Calculations on Sc₆Mg₃O [R3̄m, #166] with r2SCAN meta-GGA yield a ΔEf of -0.6 eV/atom.